DFT results

trigonal AgCuSn2 (P-3m1) | PBE (remark: doubtful: it includes the strain energy of another functional's geometry) | heat of formation: 0.03 eV atom⁻¹
orthorhombic GeSi4 (Imma) | PBE | average volume per atom: 21.0 A^3/atom
monoclinic ScGa3O6 (Cm) | PBE (remark: doubtful: it includes the strain energy of another functional's geometry) | heat of formation: -2.27 eV atom⁻¹
wurtzite-derived zinc silicon nitride, ε_[100] = +0.5%, uniaxial | r2SCAN | electron effective mass: 0.34 m_0